Computed values

HSE06 (partly with r²SCAN force constants) + T-matrix and Boltzmann transport run on monoclinic hafnium dioxide in P21/c, No. 14, Y on the Hf site, q = -1, defect density 1×10²⁰ cm⁻³, without phonon-carrier scattering, orientational average (remark: the same calculation in r2SCAN missed its lab check on dopants that give free carriers; the defect's scattering is probably a little low; the host's anharmonic force constants fit less well than usual) finished: lattice thermal conductivity at 300 K (free paths limited by boundaries to 20 nm) = 5.08 W/(m K), lattice thermal conductivity at 300 K (free paths limited by boundaries to 100 nm) = 7.88 W/(m K), lattice thermal conductivity at 300 K (free paths limited by boundaries to 1000 nm) = 10.9 W/(m K)
ωB97M-V//ωB97X-D3(BJ) run on gaseous IrCl3(OH), name: trichloro(hydroxo)iridium finished: Ir 5d share of the extra electron's orbital in the relaxed anion = 66 %, Cl 3p share of the extra electron's orbital in the relaxed anion = 29 %, root-mean-square radius of the extra electron's orbital in the relaxed anion = 1.7 Å
DD-r²SCAN run on B1 magnesium monoxide, complex formed by a Mg monovacancy and a H interstitial defect, minimum-energy configuration at every charge state (remark: not checked against measurements) finished: lowest principal value of the elastic dipole (positive if it expands the crystal) (charge -1, Fermi level at the valence band top) = 0.2 eV, middle principal value of the elastic dipole (positive if it expands the crystal) (charge -1, Fermi level at the valence band top) = 4.0 eV, highest principal value of the elastic dipole (positive if it expands the crystal) (charge -1, Fermi level at the valence band top) = 4.0 eV
HSE06 (partly with r²SCAN force constants) + T-matrix and Boltzmann transport run on α-aluminium oxide, P on the Al site, q = +2, defect density 1×10²⁰ cm⁻³, without phonon-carrier scattering, orientational average (remark: the same calculation in r2SCAN missed its lab check on dopants that give free carriers) finished: lattice thermal conductivity at 300 K (with only the defect's mass change) = 37.2 W/(m K)
DLPNO-CCSD(T)/CBS//B3LYP-D4 plus ωB97M-V/SMD solvation run on water-induced silicon–nitrogen bond rupture in a cluster model of polysilazane or hydrogen-rich nitride, SiH(NH2)2-NHSiH3, in aqueous media, associative pathway in pure water, 3 extra explicit H2O (remark: this method missed its lab check; ωB97M-V's Si-N barriers are far below those from measured etch rates) finished: Gibbs energy barrier at 25 °C (largest rise from the reactants or any minimum reached first) = 83.1 kJ/mol, log10 of the Eyring rate per bond in s⁻¹ (25 °C, in pure water) = -1.8
r²SCAN run on amorphous InGaZnO4 with a low mass density of 4.75 g cm⁻³, O atom (bonded to 2 In and 1 Ga; 3.94 Å from the defect) at an O vacancy (charge +2; the missing O was bonded to 2 In and 1 Ga; nearest metals Ga at 1.7 Å, In at 2.5 Å, In at 2.7 Å, Zn at 3.1 Å and In at 3.4 Å) (remark: such values missed their lab check; a learned potential made the glass) finished: quadrupole coupling C_Q of ¹⁷O = 4.46 MHz, field-gradient asymmetry η = 0.66
GGA-PBEsol run on Si at the bcc Mo Σ5 (210)[001] symmetric tilt GB, one solute per 0.89 nm² of boundary area (remark: only its sign in r2SCAN was checked against measurements) finished: Rice-Wang change in the work of separation per solute atom (negative if embrittling) (solute left where the cleavage finds it) = -0.32 eV
r²SCAN+rVV10 on rev-vdW-DF2 geometries run on (111) face of bare gold, ordered monolayer of the thiol C12H26S (R-SH → RS* + ½ H2, R = dodecyl), coverage 3.92 molecules nm⁻², 2 per surface cell (remark: not checked against measurements; without the metal adatoms that real thiolates bind; without the herringbone reconstruction) finished: reaction energy per molecule (from the uncoated surface and the gas, negative if favourable) = -1.58 eV
ωB97M-V//PBE0-D3(BJ) run on gas-phase reaction GeMe3(SiCl3) → GeMe3 + SiCl3 finished: bond dissociation enthalpy at 298 K = 325.2 kJ/mol, Gibbs energy of reaction at 298 K and 1 bar = 270 kJ/mol, Gibbs energy of reaction at 500 K and 1 bar = 231 kJ/mol, Gibbs energy of reaction at 700 K and 1 bar = 192 kJ/mol
r²SCAN+rVV10 run on zero-bias MIM junction of FE Hf0.5Zr0.5O2(001) (Pca2_1) with W(110) on both sides, 8 cation planes thick, ordered alloy, bcc W strained to fit the film, abrupt single-domain model, polarization counted from cubic fluorite, at the interface that the polarization points away from (remark: not checked against measurements) finished: distance from the film's outermost cations to the electrode's first plane = 2.80 Å, buckling of the electrode's first plane = 0.22 Å, Bader charge of the nearer half of the electrode = 3.25 e/nm², mean Bader charge of the film's outermost O = -1.25 e, greatest height of the film's O beyond its outermost cations = 1.49 Å
HSE06 ΔSCF on r²SCAN+rVV10 geometries run on hydroxylated monoclinic ZrO2(-111), with 4.5 bridging OH per nm², N atom (in C2H7NOZr; bonded to 2 C and Zr, and to Zr of the surface) of the adsorbed product of the step (O)2Zr(NMe2)2* + H2O → (O)2Zr(NMe2)(OH)* + HNMe2 (earlier: Zr(NMe2)4 binds at O-H and loses NMe2 as HNMe2, then the grafted group loses NMe2 as HNMe2 to another O-H), coverage 0.75 per nm² (remark: its lab check passed, but had no case like this; the product may have lower forms) finished: core-level N 1s binding energy (from the vacuum level of the adsorbate-free surface, calibrated to one measured line) = 402.25 eV
r²SCAN run on interstitial molecular O2 in amorphous gallium zinc oxide (Ga:Zn = 1:1), next to a void, where at charge 0 it settles as triplet-state O2, both O atoms lacking metal bonds, Fermi level at the bottom of the conduction band, O2 gas as the reference state (remark: a learned potential made the glass; not checked against measurements, and a related check on crystals missed; without dispersion; one site in one model) finished: formation energy (charge 0) = 0.41 eV, formation energy (charge -1) = -0.45 eV, formation energy (charge -2) = -0.99 eV